{"formula": "clean amorphous Al2O3 surface", "case": "reaction Al(acac)2* + Hacac(g) → Al(acac)3* + H* (on O) at a top Al atom (originally bonded to 3 O), 1.11 nm² cell", "xc": "rev-vdW-DF2//r²SCAN+rVV10", "remark": "not checked against measurements; a state may be metastable; crowded by its periodic images; one patch of a glass that a learned potential made", "ligand uptake energy (negative = exothermic) [eV]": -1.07}